First-principles data

| Formula | Space group | Functional | Result |
|---|---|---|---|
| Fe5N | Pmma | r2SCAN | largest atomic moment 3.12 μB; magnetisation 2.37 T; size of the spin polarisation at Fermi level 49 %; lead of parallel spins over the best other order 16 meV per magnetic atom |
| Y2ZnRuO6 | P21/c | r2SCAN | largest atomic moment 1.12 μB; magnetisation 0.00 T; lead of parallel spins over the best other order -4 meV per magnetic atom |
| CoGa2Se3 | P21/m | r2SCAN+rVV10 | largest atomic moment 2.26 μB; magnetisation 0.00 T; lead of parallel spins over the best other order -105 meV per magnetic atom |
| Rb2RuO4 | P21/c | r2SCAN | largest atomic moment 0.79 μB; magnetisation 0.00 T; lead of parallel spins over the best other order -4.1 meV per magnetic atom |